First-principles data

Calculations on monoclinic NbW3S5Te3 in Cm with r2SCAN+D3(BJ) (remark: doubtful: it includes the strain energy of another functional's geometry) yield a ΔE_mix vs. Cm W4S5Te3 and Cm Nb4S5Te3 of 8.618 meV/atom.